With PET-OMat-S (machine-learned potential), we obtain for Li$_3$ScBi$_2$ (P$\bar{3}$m1) (lattice parameters set to Li$_3$TbBi$_2$ values) (remark: without LO-TO splitting) a maximum zone-center phonon frequency (no LO-TO splitting) of 343 cm-1.